{"formula": "polar o-phase (Pca21) Hf0.5Zr0.5O2 (011) film with 8 layers of metal ions and vacuum on both sides", "case": "polar c axis, alternating Hf and Zr planes, 1×2 supercell, 3 F⁻ adsorbed on the positive surface and 3 O replaced by F on the negative surface per 75 Å² cell", "xc": "r²SCAN+rVV10", "remark": "not checked against measurements", "film-center polar displacement along the bulk polar direction divided by the bulk polar displacement [%]": 151, "magnitude of the in-plane cation–anion polar displacement at the film center [angstrom]": 0.306, "polar displacement Δz (cation minus anion) in the central layers of the slab, toward the positive surface [angstrom]": 0.312}